formula	space group	method	rms vibrational amplitude of tin along a single axis at T = 0 K [Å]	rms vibrational amplitude of iodine along a single axis at T = 0 K [Å]	rms vibrational amplitude of chlorine along a single axis at T = 0 K [Å]
SnICl	Pnma	r2SCAN+rVV10	0.051	0.047	0.062